DFT results

Compound & Space group & System & Functional & Remark & Result \\
\hline
reaction MoO2Br2(g) + 2 NH3(g) → Mo(s) + N2(g) + 2 HBr(g) + 2 H2O(g) & - & - & RPBE//rev-vdW-DF2 & this method missed its lab check, putting depositions too far uphill & ΔE$_{rxn}$ (electronic) 2.49 eV; reaction free energy at 200 °C with each gas at 1 bar 0.97 eV; reaction free energy at 300 °C with each gas at 1 bar 0.71 eV; reaction free energy at 400 °C with each gas at 1 bar 0.45 eV \\
clean (110) facet of W & - & reaction Mo(NMe2)4 → Mo(NMe2)3* + NMe2* (Mo(NMe2)4 = tetrakis(dimethylamido)molybdenum) at a full inhibitor layer of (dimethylamino)trimethylsilane (bound by SiMe3(NMe2) → SiC5H14N* + ½ H2; 2.0 per nm²), lateral cell area 1.48 nm², under 10 Pa of gas & transition-state theory on rev-vdW-DF2//r2SCAN+rVV10 & not checked against measurements; the inhibitors move aside, over an unknown barrier; with estimated vibrations & log10 of the rate constant from the adsorbed state in s⁻¹ at 250 °C -14.7 \\
macedonite (PbTiO$_3$) & - & Ta dopant on a Pb site & r2SCAN & - & nearest-neighbour Ta–O distance, charge state +3 2.08 angstrom; off-center displacement of Ta (charge state +3) 0.28 angstrom; nearest-neighbour Ta–O distance, charge state +2 2.12 angstrom; off-center displacement of Ta (charge state +2) 0.29 angstrom \\
hexagonal Ru & No. 194 & [1$\bar{1}$00] shear on (0001) at fixed hydrostatic p = 4 GPa, other σ$_{ij}$ relaxed, σ and ε taken with respect to the unsheared state at p & r2SCAN & - & min. Ru-Ru distance at max. stress (neighbors defined at zero strain) 2.53 angstrom; d$_{max}$(Ru–Ru) at peak stress over the neighbour pairs of the undeformed lattice 2.87 angstrom \\
[Ga(C$_6$H$_4$NO$_2$)(H$_2$O)$_4$]²⁺ in aqueous solution & - & octahedral, singlet, ligand bound by 1 carboxyl O and 1 ring N; ligand, in any protonation state: picolinate & ωB97M-V/SMD//B3LYP-D4 with no outer waters & - & E$_{HOMO}$ -10.380 eV; orbital energy of the possibly diffuse LUMO -0.232 eV; ΔG$_{solv}$ (implicit solvent) -976.9 kJ mol⁻¹; dipole moment about the center of mass 21.26 D \\
layered hexagonal phase of Al$_{0.75}$Sc$_{0.25}$N with a lanthanum cation fraction of 16.7%, constrained to stay flat & - & epitaxially strained to the (0001) plane of the wurtzite phase at 0% biaxial strain, single Al$_{28}$Sc$_{12}$La$_8$N$_{48}$ SQS & r2SCAN & not checked against measurements & energy relative to the wurtzite film 308.1 meV per formula unit \\
monoclinic ZrO2 & P21/c & Cl on O's site, charge +2, spin 1/2, on the O site with 3 Zr at a mean 2.09 Å, about C1 symmetry, nucleus: O with 3 Zr at 2.05 to 2.18 Å, 2.62 Å from the atom with the most spin & HSE06 & this charge is never the stable one & p-orbital spin population in the atom's PAW sphere 0.053 electrons \\
solid Ga2(C8H18As)2(Et)4 (C8H18As has SMILES CC(C)(C)[As-]C(C)(C)C) & - & hypothetical P2/c molecular crystal with 2 formula units in the primitive cell, packing taken from the In analog & rev-vdW-DF2 & this method missed its lab check on differences between like compounds; melting and decomposition are ignored; this method overstates metal-organics' vapor pressures, on average over tenfold; this functional's sublimation energies depend on the pseudopotentials & log10 VP (Pa, 25 °C) -7.8; log10 VP (Pa, 150 °C) 0.0; log10 VP (Pa, 200 °C) 1.9; log10 VP (Pa, 250 °C) 3.5; equilibrium sublimation temperature at p = 1 Torr 479 K \\
pseudomorphic Ag/Nb(110) & - & - & r2SCAN+rVV10 & this method missed its lab check on wetting & energy cost per film atom of growing monolayer 1 from strain-free bulk metal (negative when wetting is favoured) -0.34 eV; energy cost per atom of growing monolayer 2 from strain-free bulk metal -0.08 eV; energy cost per atom of growing monolayer 3 from strain-free bulk metal 0.06 eV; Δγ for the first monolayer, bulk-metal reference -0.70 J/m2; adsorption energy per atom of the first monolayer, free-atom reference (positive = exothermic) 3.51 eV; first-monolayer subsurface energy relative to the surface overlayer, per atom (negative if burial is favoured) 1.15 eV \\
amorphous In-Ga-Zn oxide (In:Ga:Zn = 2:2:1) & - & O atom (bonded to 2 In, 1 Ga and 1 Zn; 2.99 Å from the defect) at interstitial H (charge +1; as a hydroxyl; nearest metals Ga at 2.3 Å, Ga at 2.3 Å, Zn at 2.4 Å, Zn at 2.5 Å and In at 2.6 Å) & r2SCAN & not checked against measurements; a learned potential made the glass; includes a lasting rearrangement of the glass; without the cell's charged background, about 0.2 eV higher per unit of positive charge; with the core hole its sign may differ & initial-state O 1s core-level shift (CLS) from the mean O binding energy in the defect-free film 0.07 eV; initial-state oxygen 1s core-electron binding energy minus that of the same atom without the defect 0.09 eV \\
Ru_2/β-Si$_3$N$_4$(10$\bar{1}$0) with surface NH$_2$ and NH densities of 4.5 and 4.5 nm⁻², respectively & - & most stable cluster geometry obtained, surface reaction not included & PBEsol & the same calculation in r2SCAN+rVV10 missed its lab check; may include a change of the surface itself; a lower flat form between the capping groups may have been missed; rests on an intact structure that is metastable against reacting with the surface & −E$_{form}$ per atom of the adsorbed cluster, relative to isolated adatoms (positive = stable) 0.44 eV; ΔE for detaching one adatom to infinite separation on the surface 0.89 eV \\
single-layer WSe$_2$ with an amorphous HfO$_2$ overlayer & - & O atom (bonded to 3 Hf at 2.08 to 2.13 Å; 1.5 Å into the amorphous HfO2 from the interface) in a stack & r2SCAN ΔSCF on HSE06+D3(BJ) geometries & atoms' shifts narrowly missed their lab check; one small model of the interface & O 1s chemical shift from the average binding energy in the bulk-like region of the amorphous HfO$_2$ -0.14 eV \\
amorphous phase of In-Ga-Zn-O with 5:1:3 cation stoichiometry & - & O atom (bonded to 1 In and 2 Ga; 2.98 Å from the defect) at an O vacancy holding one H (charge +1; as H on metal; the missing O was bonded to 2 In, 1 Ga and 1 Zn; nearest metals In at 2.0 Å, In at 2.2 Å, Zn at 2.5 Å, Ga at 2.8 Å and Zn at 3.6 Å) & r2SCAN & such values missed their lab check; a learned potential made the glass; the structure isn't a minimum in HSE06 & ¹⁷O quadrupole coupling C_Q (eQV_zz/h) 5.16 MHz; EFG asymmetry parameter η 0.22 \\
Cl adatom on Rh(111) precovered with 6.0 Cl atoms per nm² & - & simulation cell of 1.01 nm² in the surface plane & optB88-vdW//rev-vdW-DF2 & the same calculation in rev-vdW-DF2 missed its lab check on clean surfaces & binding energy to the surface (negative if bound) -3.00 eV; coverage-induced change in adsorption energy from the clean surface (positive if weaker) 0.52 eV \\
an isolated pair of neutral Cs and La atoms & - & lowest electronic state found, head-on collision, by centre-of-mass energy & scalar-relativistic LDA & not checked against measurements & turning-point distance for a collision energy of 1000 eV 0.749 angstrom; turning-point distance for a collision energy of 3000 eV 0.537 angstrom \\
adsorbed RuCl(CO)$_3$ on the Ru/Si-terminated (110) surface of CsCl-type RuSi & - & - & rev-vdW-DF2 & some starts fell apart, so it may be short-lived & closest Ru(ads)–Si(surf) contact 2.28 angstrom; minimum Ru-Ru bond length between adsorbate and surface 2.82 angstrom; closest C(ads)–Ru(surf) contact 1.93 angstrom; closest Cl(ads)–Ru(surf) contact 2.59 angstrom; r$_{max}$(Ru–C), adsorbate-internal bonds 2.29 angstrom; r$_{max}$(C–O), adsorbate-internal bonds 1.18 angstrom \\
star-C4 adsorbed on Si-terminated Mo3Si(110) & - & star-C4: three bare carbon atoms around a fourth & rev-vdW-DF2 & this method missed its lab check; the surface itself rearranges & E$_f$ (vs. CH$_4$(g), H$_2$(g)) 8.26 eV \\
amorphous phase of In-Ga-Zn-O with 3:1:1 cation stoichiometry & - & In atom (bonded to 6 O at 2.09 to 2.54 Å), quenched, defect-free, sample ID 3 & HSE06 on r2SCAN geometries & such values missed their lab check, which had only other elements; a learned potential made the glass & C_Q(¹¹⁵In) -238 MHz \\
zero-bias junction of FE HfO$_2$(001) (Pca2_1) with O-terminated IrO$_2$(100) on both sides & - & 8 cation planes thick, rutile IrO2 strained to fit the film, abrupt single-domain model, polarization counted from cubic fluorite & r2SCAN+rVV10 & not checked against measurements; the electrode is strained by up to 5.1%; the film became distorted at an interface & P$_z$(mid-film structure) − P$_z$(cubic fluorite) at zero field 35.2 μC cm⁻²; D at the film center 30.4 μC cm⁻²; relative change in out-of-plane lattice spacing from bulk to film center at the same in-plane lattice 0.5 % \\
amorphous InGaZnO4 of low density (5.53 g/cm³) & - & O atom (bonded to 1 In and 2 Ga; 3.61 Å from the defect) at interstitial H (charge +1; as a hydroxyl; nearest metals Zn at 2.4 Å, Ga at 2.5 Å, Ga at 2.5 Å, In at 2.6 Å and In at 3.0 Å) & r2SCAN & not checked against measurements; a learned potential made the glass; without the cell's charged background, about 0.2 eV higher per unit of positive charge; with the core hole its sign may differ & initial-state O 1s core-level shift (CLS) from the mean O binding energy in the defect-free film 0.64 eV; initial-state oxygen 1s core-electron binding energy minus that of the same atom without the defect 0.16 eV \\
GaF$_3$(01$\bar{1}$2) at its fivefold site & - & reaction Ga* + F* + H(Me2amd)(g) → Ga(Me2amd)* + HF(g) (Me2amd = N,N'-dimethylacetamidinate) at a top Ga atom (originally bonded to 5 F), lateral cell area of 2.01 nm² & r2SCAN+rVV10 & not checked against measurements & ΔE of ligand uptake -1.57 eV \\
the aqueous cleavage of the Si-N bond of Si(SiH3)(NH2)2-NHSiH3 (a cluster model of silicon-rich nitride) by HF with H3O⁺ & - & 3 further explicit waters, etchant at 1 mol/L, its parts already together, associative path & ωB97M-V/C-PCM//B3LYP-D4 & this method missed its lab check; the change with temperature is unreliable; probably overstates the barrier, as another protonated group would leave first; ωB97M-V's Si-N barriers are far below those from measured etch rates & log10 of the reaction rate per bond in 1/s from the Eyring equation at 80 °C with the preassociated etchant complex at 1 M 5.9 \\
clean Si$_{0.5}$Ge$_{0.5}$(100) p(2x2) slab with tilted dimers & - & recoil ejection of Si from the surface, Si sitting 0.88 Å below the top atom, 3-fold coordinated to substrate Ge, kicked straight out along the normal, lateral cell area 1.22 nm², 0 K & r2SCAN & Bader's method divides the host's own bonds unreliably & initial Bader charge of the Si recoil atom 0.23 e; pre-recoil average Bader net charge of the germanium atoms bonded to it -0.16 e \\
diamond (C) & - & complex formed by H in an interstitial position and a monovacancy, charge q = -1, electron spin 1, symmetry ≈ C_3v & r2SCAN on HSE06 geometries & - & sum of C atomic spin populations 1.92 electrons; sum of H atomic spin populations 0.09 electrons \\
bare C54-TiSi2(001) & - & N atom (in C8H24N4Ta; bonded to 2 C and Ta; N-C 1.44 to 1.45 Å, N-Ta 2.03 Å) of reacted Ta(NMe2)5 (split into C8H24N4Ta (on Si and Ti) and C2H6N (on Ti)), coverage 0.64 per nm² & RPBE ΔSCF on r2SCAN+rVV10 geometries & its lab check passed, but had no case like this; the thin slab distorts; the surface is metastable, as it has a lower form; other products may be lower & binding energy of the N 1s photoemission line (zero at the Fermi level, calibrated using one measured line) 398.07 eV \\
individual Ir atom on a free-standing 1H-WSe$_2$ membrane with a hole of one W atom and the six Se atoms bonded to it & - & - & r2SCAN+rVV10 & not checked against measurements; the empty opening is metastable; the atom falls into the opening, which then holds it; leaving the opening costs more & out-of-plane migration barrier through the layer from the landing site 0.00 eV \\
the Ta-terminated rock-salt TaN(111) / MnP-type NiSi(010) junction & - & listed from the bottom up, matched at 10:3 surface cells, strained by up to 1.7%, each crystal's close-packed rows turned from the last one's by 7° & PBEsol + Landauer transport & the same calculation in r2SCAN missed its lab check on sharp joins of pure metals; an idealized interface; may not be converged; a lower structure may exist & area-specific resistance 2.24 fΩ m²; average reflection probability for electrons incident from the lower TaN 82.6 %; averaged electron reflection probability from the overlying NiSi side 47.8 %; ballistic Landauer conductance per unit area 0.2915 ×10¹⁵ S/m² \\
rutile SnO2 & P42/mnm & Na on Sn's site, with the pure elements as reservoirs & rev-vdW-DF2 with HSE06 band edges & not checked against measurements & defect formation enthalpy with the Fermi energy at midgap 7.11 eV; equilibrium charge state for a mid-gap Fermi level -1 e \\
amorphous SiO$_2$ with a methylated surface, used as a model of SiOCH, having 2.8 Si-CH$_3$ and 1.4 OH per square nanometer & - & reaction O-H* + SiCl4 → O-SiCl3* + HCl, lateral cell area 1.45 nm², under 10 Pa of gas & transition-state theory on optB88-vdW//r2SCAN+rVV10 & r2SCAN+rVV10 missed its lab check on sticking probabilities; one patch of a glass that a learned potential made; the slab may have a lower form & log10(r$_{net}$ / s⁻¹) per site at 150 °C, competing reactions neglected -5.7; log10(r$_{net}$ / s⁻¹) per site at 250 °C, competing reactions neglected -4.7; log10(r$_{net}$ / s⁻¹) per site at 350 °C, competing reactions neglected -4.0; log10(r$_{net}$ / s⁻¹) per site at 450 °C, competing reactions neglected -3.5 \\
Ti-substituted Pca2₁ HfO$_2$, 25% of cation sites & - & unstressed, one Hf$_{24}$Ti$_8$O$_{64}$ SQS, uniform polarization inversion, polar → tetragonal → reversed polar & r2SCAN+rVV10 & this method missed its lab check; the tetragonal structure is no minimum here, so the path may pass by others; real films switch at far lower fields & E$_c$ (intrinsic, max. path slope, forward) 20.0 MV/cm; E$_c$,int from the path's maximum slope, backward direction 15.9 MV/cm \\
reaction Ta(N(CH3)2)3N* + H* → Ta(N(CH3)2)2N* + HN(CH3)2* on N-terminated ε-TaN(10-11) & - & - & rev-vdW-DF2 & this method puts whole depositions too far uphill & ΔE$_{rxn}$ (species adsorbed separately) -0.16 eV \\
scission of surface-bound CH$_3$C(N)NC into surface-bound CH$_3$CN and CN on the Al/Co termination of CoAl(110) & - & - & r2SCAN+rVV10//rev-vdW-DF2 & not checked against measurements; the energy of spin polarization is rev-vdW-DF2's; the program warned about an electronic state; the slab's lower magnetic state isn't used & ΔE$_{rxn}$ (species adsorbed separately) -0.66 eV \\